Calculated properties

* CaMgCu2Si2 [P-3m1]: r²SCAN ε2^inter(3 eV) 17, ε2^inter(5 eV) 8.2
* Ag4In3 [I4/mmm]: r²SCAN ε2^inter(0.5 eV) 110, ε2^inter(0.75 eV) 75, ε2^inter(1 eV) 41, ε2^inter(1.25 eV) 29, ε2^inter(1.5 eV) 26, ε2^inter(2 eV) 19